Calculated properties

| Crystal | Space group | Case | Method | Remark | Result |
|---|---|---|---|---|---|
| magnesium cadmium zinc telluride (Mg₂Cd₂ZnTe₅) | Imm2, No. 44 | - | HSE06 | - | computed lowest direct bandgap 2.211 eV; median optical excitation energy 5.399 eV |
| hafnium zirconium boride (HfZrB₂) | P4/mmm, No. 123 | - | r2SCAN | - | DOS within ~0.2 eV of EF 0.548 states/eV per atom; ⟨vF⟩ 6.865 10⁵ m/s |
| Sc₃Hf₂ZrRu₃Ir₃ | Imm2, No. 44 | ε_biax = -2.25% in the (010) plane | PBEsol | - | cell volume per atom 16.0 A^3/atom |
| neodymium aluminum silicide (NdAlSi₂) | P3̄m1, No. 164 | - | r2SCAN | - | DOS within ~0.2 eV of EF 0.755 states/eV per atom; spin polarization around the Fermi energy 61.58 %; maximum local spin moment 3.194 Bohr magnetons |
| C₁₂H₁₀Cl₂ZnN₂O₄ | P1̄, No. 2 | uniaxially strained by -1.5% along [100] | PET-MAD-S 1.6+D3(BJ) (machine-learned potential) | - | cell volume per atom 10.2 A^3/atom |
| Pt-Au compound Pt₃Au₇ | Amm2, No. 38 | - | PET-OMat-S (machine-learned potential) | - | bulk modulus B 161 GPa |
| Sc₂AsSb | P4/mmm, No. 123 | - | rMS-RPBEl | - | computed band gap 0.00 eV |
| MnTe2 | Fd-3m | - | LDA | doubtful: it includes the strain energy of another functional's geometry | E − E(R3̄m) 1.64 meV/atom |